First-principles data

PET-OMat-S (machine-learned potential) predicts that InAl3B2P6 (P3m1, No. 156) has an elastic stiffness coefficient c44 of 41.03 GPa, a Poisson's ratio νH in the Hill approximation of 0.276, a HV (empirical estimate) of 7.019 GPa, a longitudinal sound velocity vl (polycrystalline) of 7.056 km s⁻¹, a transverse sound velocity vt of the polycrystalline aggregate of 3.923 km s⁻¹ and a θD from elastic constants of 492.0 K.

r²SCAN0 predicts that CsBe2Cl5 (C2, No. 5) has a calculated energy band gap of 8.54 eV.